According to LDA, CrB-type NbB in Cmcm (remark: doubtful: it includes the strain energy of another functional's geometry) has an E$_{form}$ of -0.83 eV per atom.